First-principles data

amorphous InGaZnO4 quenched at 3 K/ps, Ga atom (bonded to 4 O; 2.37 Å from the defect) at interstitial H (charge +1; as a hydroxyl; nearest metals Ga at 2.3 Å, Ga at 2.4 Å, In at 2.6 Å, Ga at 3.0 Å and Ga at 3.0 Å) by r2SCAN (remark: not checked against measurements; a learned potential made the glass; without the cell's charged background, about 0.2 eV higher per unit of positive charge; with the core hole its sign may differ) → initial-state Ga 1s binding-energy shift (relative to its element's mean in the defect-free film) 0.09 eV, initial-state Ga 1s binding-energy shift (relative to the same atom without the defect) 0.32 eV